Computed values

YSc₂GaN₄ (Cm) by DFT (PBE) → reciprocal of the direction-averaged inverse hole effective mass 0.650 mₑ
BiSbAs₂O₁₀ (P1̄), biaxial ε∥ = +1%, (100) plane by WC → electron band mass 0.75 mₑ
InPS₄ (I4̄), +1% strain applied along the [100] axis by GLLB-SC → electron band mass 0.48 mₑ
polydymite (Ni₃S₄), +1.5% strain applied along the [111] axis by r2SCAN meta-GGA → length of lattice vector a 9.410 angstrom, ρ_calc 4.853 g/cm^3, average nearest-neighbor distance 2.201 angstrom, distance from sulfur to the closest atom in its first coordination shell 2.169 angstrom, maximum distance from S to its first-shell neighbors 2.279 angstrom, ⟨ε⊥⟩ -0.468 %; vs observed: unstrained Ni3S4 (Fd-3m): a = 9.48 Å, density = 4.7 g/cm³
Sn2BiTaO6 (Fm-3m) by MACE-MPA-0 (machine-learned potential) → ΔEf -1.71 eV/atom
Mn₂NiZn (P4/mmm), +1% strain applied along the [100] axis by PET-OMat-S (machine-learned potential) → V/N 13.1 A^3/atom
Sc₃Al₂BN₆ (P3m1) by PET-OMAD-S (machine-learned potential) → min. optical phonon freq. at Γ (imag. as negative) -152.4 cm^-1
ordered Mg₀.₂Zn₀.₈S₀.₈Se₀.₂ (R3m) by HSE06 hybrid DFT → computed Eg 2.86 eV